Computed values

* Cu4Y3Ge4 (space group Immm), r2SCAN-relaxed structure, a < b < c: r²SCAN + SOC resistivity–mean free path product for transport along a, constant-λ approximation 21.8 ×10⁻¹⁶ Ω m², (ρ₀λ)_b, constant mean free path 32.3 ×10⁻¹⁶ Ω m², (ρ₀λ)_c, constant mean free path 46.2 ×10⁻¹⁶ Ω m², resistivity-mean free path product ρλ in the constant-λ approximation (from the orientationally averaged conductivity) 30.5 ×10⁻¹⁶ Ω m²
* RhZrGe (space group Pnma), after r2SCAN structural relaxation, unit cell with b < a < c: r²SCAN + SOC resistivity–mean free path product for transport along a, constant-λ approximation 23.6 ×10⁻¹⁶ Ω m², (ρ₀λ)_b, constant mean free path 15.6 ×10⁻¹⁶ Ω m², (ρ₀λ)_c, constant mean free path 15.1 ×10⁻¹⁶ Ω m², resistivity-mean free path product ρλ in the constant-λ approximation (from the orientationally averaged conductivity) 17.4 ×10⁻¹⁶ Ω m²
* Al2Ti (space group Cmmm), with the a axis shorter than b: LAK (remark: not checked against measurements) resistivity–mean free path product for transport along a, constant-λ approximation 14.7 ×10⁻¹⁶ Ω m², (ρ₀λ)_b, constant mean free path 19.8 ×10⁻¹⁶ Ω m², (ρ₀λ)_c, constant mean free path 24.3 ×10⁻¹⁶ Ω m², product of bulk resistivity and electron mean free path, averaged over current directions, with constant mean free path 18.8 ×10⁻¹⁶ Ω m²
* Pd2Nb (space group Immm): TASK (remark: not checked against measurements) resistivity–mean free path product for transport along a, constant-λ approximation 6.23 ×10⁻¹⁶ Ω m², (ρ₀λ)_b, constant mean free path 8.21 ×10⁻¹⁶ Ω m², (ρ₀λ)_c, constant mean free path 15.0 ×10⁻¹⁶ Ω m², product of bulk resistivity and electron mean free path, averaged over current directions, with constant mean free path 8.59 ×10⁻¹⁶ Ω m²
* ZnHf5Sb3 (space group P63/mcm), r²SCAN geometry: HSE06 resistivity–mean free path product for transport along a, constant-λ approximation 27.7 ×10⁻¹⁶ Ω m², (ρ₀λ)_c, constant mean free path 25.8 ×10⁻¹⁶ Ω m², resistivity-mean free path product ρλ in the constant-λ approximation (from the orientationally averaged conductivity) 27.0 ×10⁻¹⁶ Ω m²
* beta-tungsten diphosphide, DFT-r2SCAN optimised structure, a_0 < c_0 < b_0: HSE06 resistivity–mean free path product for transport along a, constant-λ approximation 45.3 ×10⁻¹⁶ Ω m², (ρ₀λ)_b, constant mean free path 101 ×10⁻¹⁶ Ω m², (ρ₀λ)_c, constant mean free path 37.3 ×10⁻¹⁶ Ω m², resistivity-mean free path product ρλ in the constant-λ approximation (from the orientationally averaged conductivity) 51.0 ×10⁻¹⁶ Ω m²
* CrB-type AlHf (space group Cmcm), DFT-r2SCAN optimised structure, a_0 < c_0 < b_0: r²SCAN + SOC resistivity–mean free path product for transport along a, constant-λ approximation 7.08 ×10⁻¹⁶ Ω m², (ρ₀λ)_b, constant mean free path 21.6 ×10⁻¹⁶ Ω m², (ρ₀λ)_c, constant mean free path 20.7 ×10⁻¹⁶ Ω m², resistivity-mean free path product ρλ in the constant-λ approximation (from the orientationally averaged conductivity) 12.7 ×10⁻¹⁶ Ω m²
* L12 Ir3Ta (space group Pm-3m), r²SCAN geometry: PBEsol resistivity–mean free path product, constant-λ approximation 13.1 ×10⁻¹⁶ Ω m²